Simulation summary

| Crystal | Space group | Theory | Energy separation between the two highest valence bands [eV] |
|---|---|---|---|
| Tl3NdSb2Se6 | C2/m | r²SCAN+rVV10 | 0.30 |
| Ca1 Ge1 O6 Se1 | P312 | DFT (r2SCAN) | 0.02 |
| half-Heusler ZrRhSb | - | DFT (r2SCAN) | 0.00 |
| C14H16F2N2O3 | P-1 | r²SCAN+rVV10 | 0.11 |
| K2 Na1 Sb1 | P63/mmc | r²SCAN+rVV10 | 0.00 |
| AlGeBr5 | Cc | r²SCAN+rVV10 | 0.40 |
| Rb2AgInCl6 double perovskite | Fm-3m | r²SCAN+rVV10 | 0.00 |
| C32H34N2O2S2 | P-1 | r²SCAN+rVV10 | 0.65 |
| BaCaTa2O7 | Immm | DFT (r2SCAN) | 0.11 |
| Dion–Jacobson layered perovskite CsBiNb2O7 | - | DFT (r2SCAN) | 0.09 |
| Ag1 Br5 Mg1 Na2 | Cmc21 | r²SCAN+rVV10 | 0.03 |
| AlTe | P-6m2 | r²SCAN+rVV10 | 0.98 |
| cubic CsPbCl3 | Pm-3m | r²SCAN+rVV10 | 2.24 |
| Cu1 Na1 S3 Sn1 | P21/m | DFT (r2SCAN) | 0.44 |
| C11H18N2Sn | P-1 | r²SCAN+rVV10 | 0.08 |
| Hf2 In1 Pt2 Sb1 | I-42d | DFT (r2SCAN) | 0.00 |
| C3H7NS | P212121 | r²SCAN+rVV10 | 0.00 |
| Cs2 O3 Te1 | P321 | r²SCAN+rVV10 | 0.00 |
| Bi1 Br2 La1 O2 | P4mm | r²SCAN+rVV10 | 0.34 |
| Ca1 Na5 P4 Ta1 | Cc | DFT (r2SCAN) | 0.00 |
| Br2 Cs1 I1 | R-3m | r²SCAN+rVV10 | 0.00 |
| Cd1 K1 Li1 S2 | P3m1 | DFT (r2SCAN) | 0.00 |
| B2 Ba1 C2 | I4/mcm | DFT (r2SCAN) | 0.15 |
| As1 O6 Rb1 Ru1 | P312 | DFT (r2SCAN) | 1.40 |